{"formula": "stannite-type Cu2HgSnSe4 (101) surface", "xc": "r²SCAN", "surface energy [J/m2]": 0.37}
{"formula": "Y5Ge6 (131) surface", "sg": "Cmmm", "xc": "r²SCAN", "surface energy [J/m2]": 0.89}
{"formula": "BaTa2O6 (100) surface", "sg": "Pmma", "xc": "r²SCAN", "surface energy [J/m2]": 0.94}
{"formula": "Y3TaN4 (201) surface", "sg": "Cmmm", "xc": "PBEsol", "surface energy [J/m2]": 1.20}
{"formula": "ScNbB3 (101) surface", "sg": "Cmcm", "xc": "r²SCAN", "surface energy [J/m2]": 2.87}
{"formula": "SmRhBi (101) surface", "sg": "Pnma", "xc": "r²SCAN+rVV10", "surface energy [J/m2]": 1.20}
{"formula": "defect chalcopyrite HgAl2Te4 (100) surface", "xc": "r²SCAN+rVV10", "surface energy [J/m2]": 0.50}
{"formula": "BiAl(BO3)2 (11-1) surface", "sg": "C2", "xc": "r²SCAN", "surface energy [J/m2]": 0.77}